First-principles data

[r2SCAN] PdGe2 [Cmce], +4.5% uniaxial strain along [001], other dimensions held: N(E) within ~0.4 eV of EF = 0.360 states/eV per atom, energy difference ΔE with respect to the unstrained lattice = 18.41 meV atom⁻¹, uniaxial stress (tension positive) = 7.022 GPa
[HSE06] SrPbCuO2F2 [Cmcm]: N(E) within ~0.4 eV of EF = 0.093 states/eV per atom